| formula | symmetry | functional | formation energy per atom [eV per atom] |
|---|---|---|---|
| KLuS2 | R-3m | DFT-PBE | -1.9 |